Calculated properties

| crystal | symmetry | case | theory | result | experiment |
|---|---|---|---|---|---|
| CdHg2Zn2Te5 | I-4m2, tetragonal | - | MACE-MPA-0 (machine-learned potential) | lowest optical phonon at the zone centre (negative if imaginary) 23.09 cm⁻¹ | - |
| Zr2TiNb6 | Fmmm, orthorhombic | - | vdW-DF3-opt2 | density of states within about 0.2 eV of the Fermi level 1.616 states/eV per atom | - |
| CuPt-ordered GaP0.5As0.5 | R3m, rhombohedral | -0.5% biaxial strain in the (0001) plane | TPSSh | calculated band gap 1.80 eV | unstrained GaP0.5As0.5 (alloy, F-43m): band gap 2.05 eV |
| Pt4GaSn | P4/mmm, tetragonal | - | DFT-HSE06 | calculated band gap 0.00 eV | - |